- Ga1 Pt2 Zn2 (P3̄m1, #164): r²SCAN electronic DOS in a window of about ±0.2 eV centered on the Fermi energy 0.386 states/eV per atom, unscreened plasma energy averaged over polarisation directions 6.870 eV, ħω_p,ab 7.288 eV, ωp ∥ c 5.944 eV, orientationally averaged ρλ figure of merit 9.398 10⁻¹⁶ Ω m², ρλ perpendicular to the c-axis 8.510 10⁻¹⁶ Ω m²
- ZrPt2Cu (I4/mmm): LDA (VWN) electronic DOS in a window of about ±0.2 eV centered on the Fermi energy 0.392 states/eV per atom, average electron speed at the Fermi level 5.432 10⁵ m/s